rev-vdW-DF2 run on adsorbed CH3CH2CHCH2 on Rh(100) (remark: this method missed its lab check) finished: E_ads (negative if bound) = -1.53 eV, formation energy ΔEf with respect to gaseous CH4 and H2 = 1.94 eV
rev-vdW-DF2 run on chd adsorbed on Ru(0001) precovered with 1.3 cod per nm², 1.59 nm² cell, chd: 1,3-cyclohexadiene, cod: 1,5-cyclooctadiene (remark: this method missed its lab check on clean surfaces; an adsorbed state may be short-lived) finished: E_ads (negative if bound) = -2.04 eV
rev-vdW-DF2 run on HCOOH adsorbed on Mo(110) precovered with 10.7 CO per nm², 1.12 nm² cell (remark: this method missed its lab check on clean surfaces) finished: E_ads (negative if bound) = -0.72 eV, change in adsorption energy relative to the clean surface (positive = weaker binding) = 0.97 eV
HSE06-D3//r2SCAN+rVV10 run on TaCl5 adsorbed on aminated monoclinic HfO2(001), with 3.8 bridging NH2 and 3.8 bridging OH per nm², coverage 0.95 per nm², intact (remark: not checked against measurements; partly dissociated, with a bond stretched by over 18%; the surface is metastable, as it has a lower form) finished: adsorption energy E_ads (negative = exothermic) = -2.30 eV